First-principles data

Formula & Space group & Method & Remark & CaPbHf$_2$O$_6$–CaPbZr$_2$O$_6$ mixing energy (Imm2 endmembers as reference) [meV atom⁻¹] \\
\hline
CaPbHfZrO6 & Cm & SevenNet-l3i5 (machine-learned potential) & doubtful: the cell and its end members may not have kept one structure & -0.383 \\